Computed values

Compound  Symmetry  Case  Method  Result
AgSc2AsSe2  I-4m2, tetragonal  keeping the AgIn2AsSe2 lattice  PBEsol  arithmetic mean of the Voigt and Reuss shear moduli 7.85 GPa; VRH-averaged elastic modulus E 22.39 GPa; C11 67.85 GPa; C12 39.57 GPa; C13 45.24 GPa
C6H8FNS2  P41  -  rVV10  atomic volume 9.7 Å3/atom